Within optB88-vdW//rev-vdW-DF2, the reaction Ru(Me-amd)2* + O* → Ru(Me-amd)* + CH3NC(CH3)(O)NCH3* on Ru(10-15) (Me-amd: N,N'-dimethylacetamidinate) (remark: the same calculation in rev-vdW-DF2 missed its lab check; the saddle is only one stage's, and another may be higher; the barrier may be too low, as DFT didn't follow the whole path; the barrier may be far too high, as the path may not begin at the reactant's lowest pose; DFT didn't follow the whole path) is found to have a ΔE‡ from the separately adsorbed reactants of 2.12 eV.